Calculated properties

When TiV₇O₁₆ (P1) is calculated with r2SCAN, the mixing energy relative to TiO₂ and VO₂ in the Pbca structure is 6.365 meV atom⁻¹.